Simulation summary

Crystal; Space group; Functional; Result
tetragonal K2SbOF5; P4nc; r2SCAN+rVV10; magnetic moment 0.0 μB per atom
tetragonal Na2ZnSiTe4; I-42m; r2SCAN+rVV10; volume 33 Å³ per atom
cubic Ni2GaGe3; Pn-3m; r²SCAN; magnetic moment 0.0 μB per atom
hexagonal Ru2TiGe; P63/mmc; HSE; formation energy -0.4 eV per atom
hexagonal NaNbTe2; P-6m2; r2SCAN+rVV10; "shear modulus 28 GPa; Young's modulus 71 GPa"
monoclinic Ba4SbI5(001) surface; C2/m; r²SCAN; surface energy 0.1 J/m²
orthorhombic Zr8O15; Pmm2; r²SCAN; magnetic moment 0.0 μB per atom
monoclinic HgIn4Te2Se; P2/m; r2SCAN+rVV10; magnetic moment 0.0 μB per atom
tetragonal SrPbS2; I41/amd; DD-r2SCANH with spin-orbit coupling; theoretical band gap 1.8 eV
tetragonal VFeRuAl; P4/nmm; HSE; theoretical band gap 0.0 eV
chalcopyrite CdSiP2(110) surface; -; G₀W₀@r2SCAN, with the vacuum from r2SCAN; "ionisation energy by G0W0 6.22 eV; electron affinity by G0W0 4.05 eV"
rhombohedral Ni(NO3)2; R-3; r2SCAN+U+rVV10; "shear modulus 24 GPa; Young's modulus 64 GPa"
triclinic Ca5La6Ga18O6SeS36; P1; HSE; density 3.75 g/cm³
rhombohedral NaInSe2; R-3m; r²SCAN; bulk modulus 44 GPa
spinel MgV2O4; -; r²SCAN; formation energy -2.8 eV per atom
Si5O(AsO4)6; R-3; r²SCAN; formation energy -1.9 eV per atom